Calculated properties

tetragonal In3IrBa in I4mm, No. 107 by r²SCAN -> intensity reflection coefficient at 450 nm 41 %, intensity reflection coefficient at 550 nm 50 %, intensity reflection coefficient at 633 nm 60 %, intensity reflection coefficient at 650 nm 62 %
rhombohedral Zn9Sc2Y in R-3m, No. 166 by r²SCAN -> intensity reflection coefficient at 450 nm 46 %, intensity reflection coefficient at 550 nm 48 %, intensity reflection coefficient at 633 nm 52 %, intensity reflection coefficient at 650 nm 54 %
tetragonal Ga2WHf2 in P4/mbm, No. 127 by r²SCAN -> intensity reflection coefficient at 450 nm 45 %, intensity reflection coefficient at 550 nm 42 %, intensity reflection coefficient at 633 nm 38 %, intensity reflection coefficient at 650 nm 38 %
Ag2Au6Ga in Immm by r²SCAN -> intensity reflection coefficient at 450 nm 58 %, intensity reflection coefficient at 550 nm 70 %, intensity reflection coefficient at 633 nm 74 %, intensity reflection coefficient at 650 nm 75 %
C15 dysprosium dialuminide by r²SCAN -> intensity reflection coefficient at 450 nm 57 %, intensity reflection coefficient at 550 nm 65 %, intensity reflection coefficient at 633 nm 62 %, intensity reflection coefficient at 650 nm 60 %
tetragonal AuMg2LaGe in I4mm, No. 107 by r²SCAN -> intensity reflection coefficient at 450 nm 55 %, intensity reflection coefficient at 550 nm 56 %, intensity reflection coefficient at 633 nm 61 %, intensity reflection coefficient at 650 nm 61 %
cubic InNi4Ca in F-43m, No. 216 by r²SCAN -> intensity reflection coefficient at 450 nm 43 %, intensity reflection coefficient at 550 nm 61 %, intensity reflection coefficient at 633 nm 70 %, intensity reflection coefficient at 650 nm 71 %
cubic Ir7Zr in Fm-3m, No. 225 by r²SCAN -> intensity reflection coefficient at 450 nm 59 %, intensity reflection coefficient at 550 nm 69 %, intensity reflection coefficient at 633 nm 69 %, intensity reflection coefficient at 650 nm 69 %
In2SnBi3 in P21/m by r²SCAN+rVV10 -> intensity reflection coefficient at 450 nm 84 %, intensity reflection coefficient at 550 nm 83 %, intensity reflection coefficient at 633 nm 84 %, intensity reflection coefficient at 650 nm 84 %
monoclinic YSrBa2Se4 in P2/m, No. 10 by r²SCAN+rVV10 -> intensity reflection coefficient at 450 nm 15 %, intensity reflection coefficient at 550 nm 11 %, intensity reflection coefficient at 633 nm 7 %, intensity reflection coefficient at 650 nm 6 %
hexagonal AuSb in P63/mmc, No. 194 by r²SCAN -> intensity reflection coefficient at 450 nm 62 %, intensity reflection coefficient at 550 nm 67 %, intensity reflection coefficient at 633 nm 69 %, intensity reflection coefficient at 650 nm 69 %
tetragonal ZnPdScY in P4mm, No. 99 by r²SCAN -> intensity reflection coefficient at 450 nm 37 %, intensity reflection coefficient at 550 nm 46 %, intensity reflection coefficient at 633 nm 56 %, intensity reflection coefficient at 650 nm 58 %
rhombohedral Al12Pd6Sr in R-3m, No. 166 by r²SCAN -> intensity reflection coefficient at 450 nm 59 %, intensity reflection coefficient at 550 nm 60 %, intensity reflection coefficient at 633 nm 59 %, intensity reflection coefficient at 650 nm 60 %
orthorhombic PbAu2Sr2 in Cmmm, No. 65 by r²SCAN -> intensity reflection coefficient at 450 nm 44 %, intensity reflection coefficient at 550 nm 44 %, intensity reflection coefficient at 633 nm 50 %, intensity reflection coefficient at 650 nm 53 %
orthorhombic PbLa2Sb in Cmcm, No. 63 by r²SCAN+rVV10 -> intensity reflection coefficient at 450 nm 43 %, intensity reflection coefficient at 550 nm 40 %, intensity reflection coefficient at 633 nm 43 %, intensity reflection coefficient at 650 nm 44 %
cubic IrMnMoSi in F-43m, No. 216 by r²SCAN -> intensity reflection coefficient at 450 nm 53 %, intensity reflection coefficient at 550 nm 57 %, intensity reflection coefficient at 633 nm 52 %, intensity reflection coefficient at 650 nm 52 %